Computed values

Task: estimate the r²SCAN result for zinc-blende SeZn (No. 216) (remark: signs depend on the cell's orientation).
Answer: second-order non-linear optical coefficient d14 23.3 pm/V

Q: What does r2SCAN+rVV10 give for rhombohedral Cd₄HgTe₅ (No. 160) (remark: without LO-TO splitting)?
A: The highest optical phonon frequency at Γ is 160 1/cm.

Q: What does r²SCAN give for tetragonal As₂PRbZn₄ (No. 123)?
A: The average on-site force constant of Rb is 23 N/m, the average on-site force constant of Zn is 72 N/m, the average on-site force constant of As is 122 N/m and the average on-site force constant of P is 83 N/m.

Q: What does r2SCAN + spin-orbit coupling give for BaScS2F (P4/mmm)?
A: The electrical conductivity per relaxation time σ/τ of the undoped material at 900 K is 0.00023 ×10¹⁸ per Ω m s.

Q: What does r²SCAN give for trigonal BaO₆PdTe (No. 149)?
A: The computed Eg^dir is 2.01 eV and the computed Eg (with SOC) is 1.96 eV.

Q: What does r²SCAN give for BaMgTe2O7 (Ama2)?
A: The maximum longitudinal piezoelectric stress coefficient is 0.86 C/m2, the maximum longitudinal piezoelectric strain coefficient is 4.1 pC/N, the maximum shear piezoelectric coefficient d is 4.7 pC/N, the absolute value of the hydrostatic piezoelectric modulus dh is 1.4 pC/N, the longitudinal g_max is 23.9 mV m/N and the square of the maximum thickness-mode electromechanical coupling factor is 1.8 %.

Q: What does r2SCAN + spin-orbit coupling give for electrons in the conduction band of trigonal InLaO₆Te (No. 163)?
A: The thermoelectric power at 300 K and a carrier density of 1e+18 cm⁻³ is -403 μV/K, the thermoelectric power at 300 K and a carrier density of 1e+19 cm⁻³ is -212 μV/K and the thermoelectric power at 300 K and a carrier density of 1e+20 cm⁻³ is -70 μV/K.

Task: estimate the HSE06 + spin-orbit coupling result for hole transport in monoclinic GeS₃Sn (No. 14).
Answer: (S²σ/τ)_max at T = 300 K subject to abs(S) ≥ 100 μV/K 4.4 ×10¹⁰ W/(m K² s) and (S²σ/τ)_max at T = 600 K subject to abs(S) ≥ 100 μV/K 13 ×10¹⁰ W/(m K² s)

Q: What does r²SCAN give for monoclinic Al₁₀O₁₉Si₂ (No. 6) (remark: signs depend on the cell's orientation)?
A: The piezoelectric constant d11 is 1.1 pC/N, the piezoelectric constant d12 is 0.4 pC/N, the piezoelectric constant d13 is -1.5 pC/N, the piezoelectric constant d15 is 0.1 pC/N, the piezoelectric constant d24 is -1.8 pC/N and the piezoelectric constant d26 is 1.1 pC/N.

Q: What does r²SCAN give for CaFe2O4-type BaEr₂O₄ (remark: 4f levels left out)?
A: The E_above_hull is 0.0 meV per atom and the volumetric mass density is 8.40 g/cm^3.

Q: What does r²SCAN give for beta-GaNaO₂ (calculated at 300 K)?
A: The upper cut-off frequency enclosing 50% of the integrated spectral thermal conductivity κ(ω) for 100 nm grains is 83 1/cm and the upper cut-off frequency enclosing 90% of the integrated spectral thermal conductivity κ(ω) for 100 nm grains is 202 1/cm.

Task: estimate the r²SCAN result for cubic CdSe₄Zn₃ (No. 215) (calculated at 300 K).
Answer: Λ_median of heat-carrying phonons 120 nm, median velocity of the phonons responsible for heat conduction 2.2 km s⁻¹ and median phonon scattering time for heat-carrying modes 55 ps